Computed values

hexagonal sodium tantalum vanadium selenide Na2TaVSe4 (P-6m2) by MACE-MPA-0 (machine-learned potential) => volume 20.6 Å³ per atom
tetragonal strontium titanium platinum oxide Sr2TiPtO6 (I4/m), (100) surface plane, 8.2-Å-thick slab by HISS (remark: doubtful: it includes the strain energy of another functional's geometry) => surface energy 1.53 J/m²
tetragonal cobalt nickel sulfide CoNi5S8 (I-4m2), neutral vacant Ni site (Va_Ni) (4-fold site), calculated in a cell of 28 atoms by vdW-DF2 => density of states within about 0.4 eV of the Fermi level 0.570 states/eV per atom
pyrite PdN2 (Pa-3), (110) surface, 5.1 Å film by PBEsol (remark: doubtful) => work function 4.92 eV
tetragonal Sc3PdNi2 intermetallic (P4/mmm), (110) surface plane, 4.5-Å-thick slab by WC => work function 2.74 eV
Y2Au2Bi (P4/mbm) by HSE06 (remark: doubtful: it includes the strain energy of another functional's geometry) => formation energy -0.88 eV per atom
triclinic Bi5S4SbTe5 (P1), neutral Bi on the Te site (Bi_Te) (next to 2 Bi and 1 Sb), calculated in a cell of 30 atoms by HSE06+D3(BJ) => calculated widest gap near the Fermi level 0.381 eV, calculated gap between filled and empty levels 0.000 eV
triclinic H8Mn4O19P4S (P1) by PBEsol+U (remark: not the ground state) => largest spin moment on one atom 3.950 μB
orthorhombic Cu2Zn3 intermetallic (Fdd2), neutral vacant Zn site (Va_Zn) (site 1 of 2), 30-atom cell, Zn-rich growth conditions by PBEsol (remark: doubtful) => formation energy 0.71 eV
cubic NiSbTe (P213), (001) surface plane, 12.5-Å-thick slab by N12 (remark: doubtful: it includes the strain energy of another functional's geometry) => surface energy 0.51 J/m²
rhombohedral hafnium titanium nitride Hf4Ti3N7 (R3m) by HSE06 => formation energy -1.76 eV per atom
orthorhombic europium nickel silicide EuNiSi2 (Cmcm) by PBEsol (remark: not the ground state) => density of states within about 0.4 eV of the Fermi level 1.851 states/eV per atom, spin polarisation near the Fermi level 77.01 %, largest spin moment on one atom 6.579 μB
monoclinic ordered GaP0.5As0.5 (P21/m), (010) surface plane, 9.8-Å-thick slab by HSE06 => surface energy 0.80 J/m²
triclinic AlGaMgSe3Te (P1), neutral Ga on the Al site (Ga_Al), 35-atom supercell, referenced to the pure elements by TPSS (remark: doubtful: it includes the strain energy of another functional's geometry) => formation energy 0.63 eV
tetragonal HI2K (I4/mcm), (100) surface plane, 11.8-Å-thick slab by HSE06 => surface energy 0.06 J/m²
trigonal WMoCuAl9 intermetallic (P312), Sn on the Al site (Sn_Al) (site 4 of 4), sublattice concentration 1/27 by PBEsol => density of states within about 0.4 eV of the Fermi level 0.467 states/eV per atom
RaPo (Fm-3m), (001) surface, 14.6 Å film by HSE12 (remark: doubtful: it includes the strain energy of another functional's geometry) => surface energy 0.23 J/m²
tetragonal CuPS3 (P42/mnm), Sb on the P site (Sb_P), sublattice concentration 1/8 by PBEsol => substitution energy 1.02 eV
rhombohedral Al2As3Ga3N2 (R3m) by HSE06 => density of states within about 0.2 eV of the Fermi level 0.059 states/eV per atom
trigonal Ge2K2O7Pb2 (P-3), (10-10) surface plane, 15.0-Å-thick slab by HISS => ionization energy 6.09 eV
tetragonal FH2K2Rb (I4/mmm), (110) surface plane, 11.2-Å-thick slab by HSE06 => ionization energy 4.29 eV
tetragonal titanium ruthenium boride Ti2RuB2 (P4/mbm), neutral vacant Ti site (Va_Ti), calculated in a cell of 30 atoms by r2SCAN+SOC => density of states within about 0.4 eV of the Fermi level 0.311 states/eV per atom
C15 Cr2Ta, Li on the Cr site (Li_Cr), sublattice concentration 1/16 by r2SCAN+rVV10 => density of states within about 0.4 eV of the Fermi level 0.733 states/eV per atom
tetragonal iron trigallide (FeGa3) (P42/mnm), Na on the Fe site (Na_Fe), sublattice concentration 1/8 by PET-OMat-S (machine-learned potential) => substitution energy 3.68 eV
tetragonal Sc3Pt2Au intermetallic (P4/mmm) by r²SCAN => lattice constant a 3.304 Å, lattice constant c 10.03 Å
orthorhombic O8RuTaTiV (Imm2) by PBEsol => density 6.670 g/cm³, lattice constant a 6.582 Å, lattice constant b 6.589 Å, lattice constant c 5.842 Å, mean distance from Ti to its 6 nearest neighbours 1.952 Å, mean distance from Ru to its 6 nearest neighbours 2.010 Å
CrB-type GeY by r2SCAN+D3(BJ) => density of states within about 0.2 eV of the Fermi level 0.446 states/eV per atom, mean Fermi velocity 5.184 10⁵ m/s
trigonal hafnium chromium arsenide HfCrAs (P31m) by PBEsol => density of states within about 0.4 eV of the Fermi level 0.749 states/eV per atom
tetragonal HNRa (I4mm), neutral native H interstitial (H_i), calculated in a cell of 24 atoms by r²SCAN => largest shift of a host atom 0.161 Å
rhombohedral chromium(III) chloride (R-3), 2D form, 1-layer slab by HSE06 => magnetic moment 0.75 μB per atom
monoclinic AsS2 (P21) by r2SCAN+rVV10 => formation energy -0.20 eV per atom
cubic barium scandium tin oxide Ba2ScSnO6 (Fm-3m), neutral vacant Ba site (Va_Ba), 30-atom supercell, referenced to the pure elements by PBEsol => formation energy 9.62 eV